When the reaction P-O + CH3OH → P-OCH3 + H-O of one molecule with one P-O bond in Si₃₂P₄O₇₄ supercell representing PSG with Si/P = 8 (scission of a representative 1.58 Å bond, with 4 O around the attacked phosphorus and 2 P subtending 132° at the leaving oxygen) is calculated with r2SCAN+rVV10 (remark: the glass is a bond-switching model), the zero-point energy correction to the pre-reaction complex energy (relative to the free gas and the empty glass) is 0.11 eV and the ZPE correction to the reaction energy (from the gas-phase molecule and pristine glass) is 0.09 eV. When the reaction Ge-Se + HF → Ge-F + H-Se of one molecule with one Ge-Se bond in amorphous-phase GeSe (one site picked for a low-lying product, d(Ge–Se) = 2.4 Å, ∠Ge–Se–Ge = 94°, attacked Ge bound to 4 Se, leaving Se to 2 Ge) is calculated with r2SCAN+rVV10 (remark: a learned potential made the glass), the zero-point energy correction to the pre-reaction complex energy (relative to the free gas and the empty glass) is 0.04 eV and the ZPE correction to the reaction energy (from the gas-phase molecule and pristine glass) is -0.01 eV. We ran r2SCAN+rVV10 on the reaction S-S + HBr → S-Br + H-S of one molecule with one S-S bond in amorphous-phase GeS₂ (one 2.05 Å site chosen for a low transition-state energy, attacked S having 1 S and 1 Ge nearest neighbours, leaving S having 1 S and 1 Ge, at an angle of 101° to the bond) (remark: a learned potential made the glass) and found that its zero-point energy correction to the pre-reaction complex energy (relative to the free gas and the empty glass) is 0.04 eV and its ZPE correction to the reaction energy (from the gas-phase molecule and pristine glass) is 0.06 eV. When the reaction Si-C + HCl → Si-Cl + H-C of one molecule with one Si-C bond in amorphous silicon oxycarbide with 9% C and no H (modelled as Si42C10O64) (at one 1.89 Å bond picked as typical, with the attacked Si bonded to 3 O and 1 C, and the leaving C to 4 Si at angles of 107°, 114° and 117° to the bond) is calculated with r2SCAN+rVV10 (remark: the glass is a bond-switching model), the zero-point energy correction to the pre-reaction complex energy (relative to the free gas and the empty glass) is 0.08 eV and the ZPE correction to the reaction energy (from the gas-phase molecule and pristine glass) is 0.17 eV. We ran r2SCAN+rVV10 on the reaction C=C + HBr → C(Br)-CH of one molecule with one C=C bond in a-C:H with 36 at.% H (modeled as C₉₆H₅₄) (at one 1.37 Å bond picked for a low product, with the attacked C bonded to 1 H and 2 C, and the double bond's other C to 3 C at angles of 108° and 127° to the bond) (remark: the glass is a bond-switching model; other bonds change too; the molecule is no longer intact at the start) and found that its zero-point energy correction to the pre-reaction complex energy (relative to the free gas and the empty glass) is 0.14 eV. We ran r2SCAN+rVV10 on the reaction Si-Si + NH3 → Si-NH2 + H-Si of one molecule with one Si-Si bond in amorphous SiOₓ with x = 1.75 (modelled as Si40O70) (at one 2.31 Å bond picked as typical, with the attacked Si bonded to 3 O and 1 Si, and the leaving Si to 3 O and 1 Si at angles of 104°, 112° and 113° to the bond) (remark: the glass is a bond-switching model; other bonds change too) and found that its zero-point energy correction to the pre-reaction complex energy (relative to the free gas and the empty glass) is 0.17 eV and its ZPE of the transition state minus that of the free gas and the empty glass is 0.01 eV. We ran r2SCAN+rVV10 on the reaction P-O + HBr → P-Br + H-O of one molecule with one P-O bond in B/P co-doped amorphous silica (3 B and 2 P per 14 Si, Si₂₈B₆P₄O₇₅ supercell) (local environment of one typical 1.58 Å bond: 4 O around the attacked P, 1 B and 1 P on the leaving O, whose remaining bond makes 140° with that bond) (remark: the glass is a bond-switching model) and found that its zero-point energy correction to the pre-reaction complex energy (relative to the free gas and the empty glass) is 0.03 eV.